compound & symmetry & method & result \\
\hline
swedenborgite (NaBe$_4$SbO$_7$) & - & DFT (r2SCAN) & rms displacement at 298 K (Na, c) 0.132 Å; rms displacement at 298 K (Na, perpendicular to c) 0.133 Å; rms displacement at 298 K (Be, c) 0.067 Å; rms displacement at 298 K (Be, perpendicular to c) 0.066 Å; rms displacement at 298 K (Sb, c) 0.047 Å; rms displacement at 298 K (Sb, perpendicular to c) 0.046 Å \\
KBe2B3O7 & C2/c & DFT (r2SCAN) & rms displacement at 298 K (B, a) 0.073 Å; rms displacement at 298 K (B, b) 0.072 Å; rms displacement at 298 K (B, c) 0.108 Å; rms displacement at 298 K (O, a) 0.078 Å; rms displacement at 298 K (O, b) 0.077 Å; rms displacement at 298 K (O, c) 0.131 Å \\
HoBi$_2$O$_4$I & P4/mmm & DFT (r2SCAN) & rms displacement at 298 K (I, c) 0.131 Å; rms displacement at 298 K (I, perpendicular to c) 0.106 Å \\
CeNi2As2 & P4/nmm & DFT (r2SCAN) & rms displacement at 298 K (Ce, c) 0.079 Å; rms displacement at 298 K (Ce, perpendicular to c) 0.075 Å; rms displacement at 298 K (Ni, c) 0.082 Å; rms displacement at 298 K (Ni, perpendicular to c) 0.111 Å; rms displacement at 298 K (As, c) 0.077 Å; rms displacement at 298 K (As, perpendicular to c) 0.082 Å \\
CuInAl$_4$S$_8$ & R3m & DFT (r2SCAN) & rms displacement at 298 K (Cu, c) 0.111 Å; rms displacement at 298 K (Cu, perpendicular to c) 0.103 Å; rms displacement at 298 K (In, c) 0.074 Å; rms displacement at 298 K (In, perpendicular to c) 0.097 Å; rms displacement at 298 K (Al, c) 0.092 Å; rms displacement at 298 K (Al, perpendicular to c) 0.087 Å \\
Ca3Mn2Ge3O12 & I41/a & r2SCAN+U & rms displacement at 298 K (O, c) 0.081 Å; rms displacement at 298 K (O, perpendicular to c) 0.083 Å \\
BiSc$_6$O$_{12}$ & R$\bar{3}$ & DFT (r2SCAN) & rms displacement at 298 K (Bi, c) 0.062 Å; rms displacement at 298 K (Bi, perpendicular to c) 0.059 Å; rms displacement at 298 K (Sc, c) 0.076 Å; rms displacement at 298 K (Sc, perpendicular to c) 0.080 Å; rms displacement at 298 K (O, c) 0.084 Å; rms displacement at 298 K (O, perpendicular to c) 0.092 Å \\
SrIn$_2$P$_2$ & P6$_3$/mmc & r2SCAN+rVV10 & rms displacement at 298 K (Sr, c) 0.101 Å; rms displacement at 298 K (Sr, perpendicular to c) 0.090 Å; rms displacement at 298 K (In, c) 0.090 Å; rms displacement at 298 K (In, perpendicular to c) 0.097 Å; rms displacement at 298 K (P, c) 0.095 Å; rms displacement at 298 K (P, perpendicular to c) 0.084 Å \\